Computed values

r2SCAN+D3(BJ) gives LaSi (space group Cmcm) a formation energy from the elements of -0.83 eV per atom. Experiment gives LaSi (Pnma) a formation enthalpy of -130 kJ/mol, or -0.65 eV/atom (298 K).
HSE12s gives NbZrN(100) surface (space group P4/nmm) (9.9 Å thick layer) a DOS within ~0.2 eV of E<sub>F</sub> of 0.431 states/eV per atom.
PET-OMAD-S (machine-learned potential) gives GaPd<sub>8</sub>Ge<sub>2</sub> (space group Immm) a Voigt–Reuss–Hill shear modulus of 50.32 GPa, an E<sub>Hill</sub> of 137.2 GPa and a polycrystalline Poisson's ratio ν (Hill average) of 0.363.
HSE06 gives ordered Cs<sub>0.2</sub>Rb<sub>0.8</sub>F(010) surface (space group C2/m) (6.0 Å thick layer) an electron affinity χ of 0.78 eV.
r2SCAN predicts that a neutral Xe interstitial in SrPdGe3 (space group I4mm) (25-atom cell) has a DOS within ~0.4 eV of E<sub>F</sub> of 0.290 states/eV per atom.
HSE06 predicts that AuAgS4 (space group P2/c) (remark: doubtful: two programs disagree under PBEsol) has a theoretical band gap of 1.24 eV.
r2SCAN predicts that AlMn<sub>4</sub>Hf (space group F-43m) (remark: doubtful) has a maximum local spin moment of 1.038 Bohr magnetons.
r2SCAN gives Sn on the As site (9-fold site) in MoHfAs (space group P31m) (site fraction 1/9) a ΔE<sub>sub</sub> of 1.99 eV.